{"compound": "bare Ru(0001) surface", "system": "reaction [CHO2]* + HfCl4 → Cl* + [CHO2]HfCl3* at a full inhibitor layer of HCOOH (bound by HCOOH → CHO2* + ½ H2; 7.6 per nm²), 1.57 nm² cell", "method": "r2SCAN+rVV10", "remark": "not checked against measurements; the top may be a constrained point on the way into the layer", "apparent barrier (transition state vs. separated reactants) [eV]": -0.40}
{"compound": "bare W(110) surface", "system": "reaction [C4H4S]* + Mo(CO)6 → [C4H4S]Mo(CO)5* + CO at a full inhibitor layer of thiophene (bound by thiophene → C4H4S*; 2.7 per nm²), 1.48 nm² cell", "method": "optB88-vdW//r2SCAN+rVV10", "remark": "not checked against measurements; the top may be a constrained point on the way into the layer", "apparent barrier (transition state vs. separated reactants) [eV]": 0.11}
{"compound": "bare Pt(111)", "system": "reaction HfCl4 → HfCl3* + Cl* at a full inhibitor layer of 3-hexyne (bound by hexyne → C6H9* + ½ H2; 3.0 per nm²), less one molecule per cell,, 1.67 nm² cell", "method": "r2SCAN+rVV10", "remark": "not checked against measurements", "apparent barrier (transition state vs. separated reactants) [eV]": -1.04, "surface reaction barrier starting from the adsorbed state [eV]": 0.47, "change in transition-state energy due to the inhibitor (inhibited − uninhibited, most favorable site on each) [eV]": 0.64, "E(adsorbed products) − E(separated reactants) [eV]": -1.14}
{"compound": "bare TiN(100)", "system": "reaction HfCl4 → HfCl3* + Cl* at a full inhibitor layer of ethanol (bound by EtOH → C2H5O* + ½ H2; 6.7 per nm²), less one molecule per cell,, 1.78 nm² cell", "method": "rev-vdW-DF2//r2SCAN+rVV10", "remark": "not checked against measurements; the top may be a constrained point on the way into the layer", "apparent barrier (transition state vs. separated reactants) [eV]": -0.19, "change in transition-state energy due to the inhibitor (inhibited − uninhibited, most favorable site on each) [eV]": 1.48}
{"compound": "ZrO2 with an amorphous structure", "system": "reaction Zr-O + H2 → Zr-H + H-O of one molecule with one Zr-O bond, at one 2.13 Å bond picked as typical, with the attacked Zr bonded to 6 O, and the leaving O to 3 Zr at angles of 110° and 143° to the bond", "method": "r2SCAN on r2SCAN+rVV10 geometries", "remark": "barely checked against measurements; a learned potential made the glass; other bonds change too; probably about 0.2 eV too low, to judge by coupled cluster on molecules; the search is unsure in glasses with a metal; the attacked bond doesn't fully break", "E(TS) − E(free molecule) − E(empty glass) [eV]": 2.31, "energy barrier relative to the most stable pre-reaction complex at the bond [eV]": 0.70}
{"compound": "non-crystalline Si3N4 with 4.3 surface NH2 and 4.3 surface NH per square nanometer", "system": "reaction N-H* + MoO2Cl2 → N-MoO2Cl* + HCl at a full inhibitor layer of benzoic acid (bound by PhCOOH + NH2* → C7H5O2* + NH3; 4.3 per nm²), less one molecule per cell,, 1.16 nm² cell", "method": "r2SCAN+rVV10", "remark": "not checked against measurements; an unconfirmed saddle; its edge-sharing tetrahedra may be unusually reactive; one patch of a glass that a learned potential made; the slab has a lower form", "apparent barrier (transition state vs. separated reactants) [eV]": 0.52, "surface reaction barrier starting from the adsorbed state [eV]": 1.15}
{"compound": "a-Al2O3 slab with 7.2 surface OH per nm²", "system": "reaction MoCl5 → MoCl4* + Cl* at a full inhibitor layer of HCOOH (bound by HCOOH + OH* → CHO2* + H2O; 4.5 per nm²), less one molecule per cell,, 1.11 nm² cell", "method": "rev-vdW-DF2//r2SCAN+rVV10", "remark": "not checked against measurements; from a constrained structure, not a true saddle; one patch of a glass that a learned potential made; the slab has a lower form", "apparent barrier (transition state vs. separated reactants) [eV]": 0.57, "surface reaction barrier starting from the adsorbed state [eV]": 1.87, "change in transition-state energy due to the inhibitor (inhibited − uninhibited, most favorable site on each) [eV]": 1.98}
{"compound": "bare Co(0001) surface", "system": "reaction WCl5 → WCl4* + Cl*, 0.84 nm² cell", "method": "optB88-vdW//r2SCAN+rVV10", "remark": "r2SCAN+rVV10 missed its lab check on barriers", "apparent barrier (transition state vs. separated reactants) [eV]": -3.59}